## Zr2PtNi2 [P4/mbm], gold substituting for platinum (AuPt), 1 in 6
PET-OMat-S (machine-learned potential) results
energy of substitution: 0.68 eV

## Ca2Ag2CuNi7 [Pm]
PBEsol results
bulk modulus B0: 133 GPa

## dilithium oxide(001) surface [P42/mnm], 9.2 Å film
r2SCAN+D4 results
ionization potential (IP): 5.10 eV

## WFePt2 [P4/mmm], hafnium substituting for tungsten (HfW), 1 in 8
r2SCAN results
near-Fermi-level density of states (DOS, window half-width ≈ 0.4 eV): 0.530 states/eV per atom
degree of spin polarisation around EF: -26.14 %
cell spin magnetic moment: 28.2 μ_B
maximum local spin moment: 3.232 μ_B